{"compound": "HfGeSi2O8", "space_group": "#35", "system": "point defect S(O) (next to 1 Ge, 1 Hf and 1 Si), site fraction 1/16", "method": "DFT-HSE06", "a-axis lattice constant [Å]": 6.081, "lattice parameter b [Å]": 6.770, "unit cell dimension c [Å]": 6.136, "mean distance between the dopant and its 3 nearest neighbours [Å]": 2.320, "change in average atomic volume [%]": 12.92}
{"compound": "rhombohedral LaGaO3", "space_group": "#167", "system": "point defect Sn(Ga), site fraction 1/8", "method": "DFT-r2SCAN", "a-axis lattice constant [Å]": 5.594, "unit cell dimension c [Å]": 13.50, "mean distance between the dopant and its 6 nearest neighbours [Å]": 2.106, "change in average atomic volume [%]": 3.444}
{"compound": "Ba2SrAu6", "space_group": "P-31m", "method": "DFT-r2SCAN", "a-axis lattice constant [Å]": 8.326, "unit cell dimension c [Å]": 4.119}
{"compound": "Rh4NiSi2 (rhodium nickel silicide)", "space_group": "#166", "system": "point defect As(Si), site fraction 1/8", "method": "DFT-PBEsol", "a-axis lattice constant [Å]": 4.030, "unit cell dimension c [Å]": 19.73, "mean distance between the dopant and its 8 nearest neighbours [Å]": 2.486, "change in average atomic volume [%]": 0.693}
{"compound": "MgScGa", "space_group": "Pnma", "method": "DFT-r2SCAN", "a-axis lattice constant [Å]": 6.826, "lattice parameter b [Å]": 4.260, "unit cell dimension c [Å]": 8.257, "mass density [g cm⁻³]": 3.845, "average nearest-neighbor distance [Å]": 2.755, "minimum distance between any two atoms [Å]": 2.702}
{"compound": "Mn-Co-Sn compound MnCoSn4", "space_group": "#97", "method": "DFT-PBEsol", "a-axis lattice constant [Å]": 6.431, "unit cell dimension c [Å]": 5.322, "mass density [g cm⁻³]": 8.883, "average nearest-neighbor distance [Å]": 2.719, "minimum distance between any two atoms [Å]": 2.661}
{"compound": "WO3 (tungsten oxide)", "space_group": "#113", "system": "point defect Au(W), 12.5% Au-doped", "method": "DFT-r2SCAN", "a-axis lattice constant [Å]": 7.587, "unit cell dimension c [Å]": 3.849, "mean distance between the dopant and its 6 nearest neighbours [Å]": 1.948, "change in average atomic volume [%]": -0.692}
{"compound": "K2IrO4 (potassium iridium oxide)", "space_group": "#12", "method": "DFT-r2SCAN", "a-axis lattice constant [Å]": 11.12, "lattice parameter b [Å]": 3.157, "unit cell dimension c [Å]": 6.600, "mass density [g cm⁻³]": 5.413, "average nearest-neighbor distance [Å]": 2.124, "β (conventional cell) [deg]": 117.7}
{"compound": "LaNiCu2", "space_group": "P63/mmc", "system": "Y substituting for La, 25% Y", "method": "DFT-r2SCAN", "a-axis lattice constant [Å]": 4.130, "unit cell dimension c [Å]": 9.513, "mean distance between the dopant and its 14 nearest neighbours [Å]": 3.045, "change in average atomic volume [%]": -2.448}
{"compound": "TiCo3Al2", "space_group": "P4/mmm", "method": "DFT-r2SCAN", "a-axis lattice constant [Å]": 2.892, "unit cell dimension c [Å]": 8.590, "mass density [g cm⁻³]": 6.438, "average nearest-neighbor distance [Å]": 2.487, "mean bond length at the Ti site for 12-fold coordination [Å]": 2.634}
{"compound": "Mn2CoGe (manganese cobalt germanide)", "space_group": "#216", "system": "point defect Al(Ge), site fraction 1/8", "method": "DFT-r2SCAN", "remark": "doubtful: the run may have ended in a false, metastable or unconverged electronic or spin state", "a-axis lattice constant [Å]": 5.948, "mean distance between the dopant and its 8 nearest neighbours [Å]": 2.589, "change in average atomic volume [%]": -0.057}
{"compound": "Ta2Mo2SSe7", "space_group": "#8", "method": "r2SCAN+D3(BJ)", "a-axis lattice constant [Å]": 11.67, "lattice parameter b [Å]": 6.733, "unit cell dimension c [Å]": 14.05}
{"compound": "face-centered cubic Pd", "system": "point defect Re(Pd), 6.25% Re-doped", "method": "DFT-r2SCAN", "a-axis lattice constant [Å]": 3.898, "mean distance between the dopant and its 12 nearest neighbours [Å]": 2.715, "change in average atomic volume [%]": -0.833}
{"compound": "TaNbV2N4", "space_group": "P-6m2", "system": "Hf substituting for Ta, 1 in 4", "method": "DFT-r2SCAN", "a-axis lattice constant [Å]": 2.886, "unit cell dimension c [Å]": 10.73, "mean distance between the dopant and its 6 nearest neighbours [Å]": 2.215, "change in average atomic volume [%]": 0.584}
{"compound": "MgGa5O8 (magnesium gallium oxide)", "space_group": "#216", "method": "DFT-r2SCAN", "a-axis lattice constant [Å]": 8.431, "mass density [g cm⁻³]": 5.552, "average nearest-neighbor distance [Å]": 1.993, "mean bond length at the Ga site for 4-fold coordination [Å]": 2.005}
{"compound": "Ta2Mo2S3Se5", "space_group": "#156", "method": "r2SCAN+rVV10", "a-axis lattice constant [Å]": 3.332, "unit cell dimension c [Å]": 25.50}